When ZnSnTeO₆ (space group P312) (keeping the CdSnTeO₆ lattice) is calculated with PBEsol, the lowest zone-centre optic mode frequency (negative when imaginary) is -37.33 cm-1.